Computed values

PBEsol on rescaled r2SCAN geometries gives C at a vacancy trap on the N sublattice of TiN in Fm-3m (carbon with 6 Ti in its first coordination shell) (remark: not checked against measurements) a binding energy of interstitial C to the vacancy (positive if they attract, without zero-point energy) of 6.74 eV and a binding energy of interstitial C to the vacancy (positive if they attract, with zero-point energy from r2SCAN) of 6.74 eV.